With r2SCAN, we obtain for orthorhombic LiYb4AuO8 [No. 65] a mean Bader charge (Li) of 0.90 e, a mean Bader charge (Yb) of 2.13 e, a mean Bader charge (Au) of 1.03 e and a mean Bader charge (O) of -1.31 e.
With r2SCAN, we obtain for tetragonal BaPd2GeAs [No. 139] a mean Bader charge (Ba) of 1.30 e, a mean Bader charge (Pd) of -0.45 e, a mean Bader charge (Ge) of 0.07 e and a mean Bader charge (As) of -0.46 e.
Calculations on tetragonal Rb3Cu2Br2Cl5 [No. 139] with r2SCAN+U+rVV10 yield a mean Bader charge (Rb) of 0.86 e, a mean Bader charge (Cu) of 0.93 e, a mean Bader charge (Br) of -0.63 e and a mean Bader charge (Cl) of -0.63 e.
Calculations on Sr6UO8 [Fm-3m] with r2SCAN+U yield a mean Bader charge (Sr) of 1.56 e, a mean Bader charge (U) of 2.42 e and a mean Bader charge (O) of -1.47 e.
Calculations on cubic PaRu3H [No. 221] with r2SCAN yield a mean Bader charge (Pa) of 1.47 e, a mean Bader charge (Ru) of -0.43 e and a mean Bader charge (H) of -0.19 e.
Calculations on orthorhombic SrLaPtAu [No. 38] with r2SCAN yield a mean Bader charge (Sr) of 1.35 e, a mean Bader charge (La) of 1.51 e, a mean Bader charge (Pt) of -1.56 e and a mean Bader charge (Au) of -1.30 e.
Calculations on monoclinic CaPb2US6 [No. 14] with r2SCAN+rVV10 yield a mean Bader charge (Ca) of 1.52 e, a mean Bader charge (Pb) of 1.14 e, a mean Bader charge (U) of 2.20 e and a mean Bader charge (S) of -1.00 e.
Calculations on tetragonal Ca2NiIr4P3 [No. 115] with r2SCAN yield a mean Bader charge (Ca) of 1.41 e, a mean Bader charge (Ni) of 0.14 e, a mean Bader charge (Ir) of -0.62 e and a mean Bader charge (P) of -0.16 e.
Calculations on NaBiSn2S4 [Fmm2] with r2SCAN yield a mean Bader charge (Na) of 0.87 e, a mean Bader charge (Bi) of 1.32 e, a mean Bader charge (Sn) of 1.05 e and a mean Bader charge (S) of -1.07 e.
With r2SCAN, we obtain for orthorhombic NaCa4(BO3)3 [No. 40] a mean Bader charge (Na) of 0.89 e, a mean Bader charge (Ca) of 1.61 e, a mean Bader charge (B) of 2.39 e and a mean Bader charge (O) of -1.61 e.
Calculations on monoclinic C11H9N5O8 [No. 9] with r2SCAN+rVV10 yield a mean Bader charge (C) of 0.38 e, a mean Bader charge (H) of 0.33 e, a mean Bader charge (O) of -0.68 e and a mean Bader charge (N) of -0.34 e.
With r2SCAN, we obtain for Ag2GaAl3 [P21/m] a mean Bader charge (Ag) of -1.10 e, a mean Bader charge (Ga) of -0.70 e and a mean Bader charge (Al) of 0.97 e.
With r2SCAN, we obtain for rhombohedral Ca2YAg2Al7 [No. 166] a mean Bader charge (Ca) of 1.26 e, a mean Bader charge (Y) of 1.67 e, a mean Bader charge (Ag) of -1.56 e and a mean Bader charge (Al) of -0.15 e.
With r2SCAN, we obtain for TaFeNi14 [P4/mmm] a mean Bader charge (Ta) of 1.31 e, a mean Bader charge (Fe) of 0.60 e and a mean Bader charge (Ni) of -0.14 e.
With r2SCAN, we obtain for hexagonal Ba2Mg12Zn7 [No. 174] a mean Bader charge (Ba) of 1.12 e, a mean Bader charge (Mg) of 1.29 e and a mean Bader charge (Zn) of -2.54 e.
With r2SCAN, we obtain for cubic ScHfIrPd [No. 216] a mean Bader charge (Sc) of 1.62 e, a mean Bader charge (Hf) of 1.71 e, a mean Bader charge (Ir) of -2.14 e and a mean Bader charge (Pd) of -1.19 e.
With r2SCAN+rVV10, we obtain for orthorhombic Li2AlBr5 [No. 58] a mean Bader charge (Li) of 0.90 e, a mean Bader charge (Al) of 2.36 e and a mean Bader charge (Br) of -0.83 e.
With r2SCAN, we obtain for LaRhGa2 [Cmmm] a mean Bader charge (La) of 1.54 e, a mean Bader charge (Rh) of -1.08 e and a mean Bader charge (Ga) of -0.23 e.
With r2SCAN, we obtain for Cm3CoAl3Ge2 [P-62m] a mean Bader charge (Cm) of 1.22 e, a mean Bader charge (Co) of -2.00 e, a mean Bader charge (Al) of 0.67 e and a mean Bader charge (Ge) of -1.84 e.
Calculations on orthorhombic TaMo7 [No. 65] with r2SCAN yield a mean Bader charge (Ta) of 0.63 e and a mean Bader charge (Mo) of -0.09 e.
Calculations on tetragonal YCu2Ge2 [No. 129] with r2SCAN yield a mean Bader charge (Y) of 1.74 e, a mean Bader charge (Cu) of -0.33 e and a mean Bader charge (Ge) of -0.54 e.
With r2SCAN+rVV10, we obtain for Sr2GaSbP [P21/m] a mean Bader charge (Sr) of 1.41 e, a mean Bader charge (Ga) of -0.09 e, a mean Bader charge (Sb) of -1.12 e and a mean Bader charge (P) of -1.61 e.
With r2SCAN, we obtain for rhombohedral SrMg2Zn2Ga2 [No. 166] a mean Bader charge (Sr) of 1.37 e, a mean Bader charge (Mg) of 1.47 e, a mean Bader charge (Zn) of -0.61 e and a mean Bader charge (Ga) of -1.54 e.
With r2SCAN, we obtain for Cs3Ag2YF9 [P-3m1] a mean Bader charge (Cs) of 0.92 e, a mean Bader charge (Ag) of 1.02 e, a mean Bader charge (Y) of 2.35 e and a mean Bader charge (F) of -0.79 e.
Calculations on Co3Ga [Immm] with r2SCAN yield a mean Bader charge (Co) of -0.07 e and a mean Bader charge (Ga) of 0.21 e.
With r2SCAN, we obtain for rhombohedral Sr4Th3PuN8 [No. 166] a mean Bader charge (Sr) of 1.44 e, a mean Bader charge (Th) of 2.33 e, a mean Bader charge (Pu) of 2.03 e and a mean Bader charge (N) of -1.85 e.
With r2SCAN+rVV10, we obtain for Na2CaI2Br2 [C2/m] a mean Bader charge (Na) of 0.87 e, a mean Bader charge (Ca) of 1.55 e, a mean Bader charge (I) of -0.80 e and a mean Bader charge (Br) of -0.84 e.
With r2SCAN, we obtain for OsSe2 [Pa-3] a mean Bader charge (Os) of 0.40 e and a mean Bader charge (Se) of -0.20 e.
Calculations on LaRhIrGa2 [P4/nmm] with r2SCAN yield a mean Bader charge (La) of 1.65 e, a mean Bader charge (Rh) of -0.84 e, a mean Bader charge (Ir) of -1.51 e and a mean Bader charge (Ga) of 0.35 e.
With r2SCAN, we obtain for monoclinic indium niobate [No. 12] a mean Bader charge (In) of 2.03 e, a mean Bader charge (Nb) of 2.86 e and a mean Bader charge (O) of -1.22 e.
With r2SCAN, we obtain for ZnBeS2 [Pmc21] a mean Bader charge (Zn) of 0.96 e, a mean Bader charge (Be) of 1.68 e and a mean Bader charge (S) of -1.32 e.
Calculations on Sc2IrAgC [P4/mmm] with r2SCAN yield a mean Bader charge (Sc) of 1.66 e, a mean Bader charge (Ir) of -0.73 e, a mean Bader charge (Ag) of -1.09 e and a mean Bader charge (C) of -1.50 e.